First-principles data

Compound & System & Functional & Remark & Initial-state In 1s core-level binding energy shift relative to the In average in the defect-free film [eV] & Initial-state contribution to the In 1s binding energy shift, referenced to the same atom with no defect present [eV] \\
\hline
a-InGaZnO (In:Ga:Zn = 3:1:1) & In atom (neighbours O at 2.05, 2.09, 2.15 and 2.18 Å; H at 1.81 Å; nearest metal Zn at 3.08 Å; 1.81 Å from the defect) at interstitial H (charge -1; as H on metal; nearest metals In at 1.8 Å, In at 1.9 Å, In at 3.1 Å, In at 3.3 Å and Ga at 3.4 Å) & r²SCAN & not checked against measurements; a learned potential made the glass; usually not the lowest form at this charge; without the cell's charged background, about 0.2 eV higher per unit of positive charge; with the core hole its sign may differ & -0.15 & -0.09 \\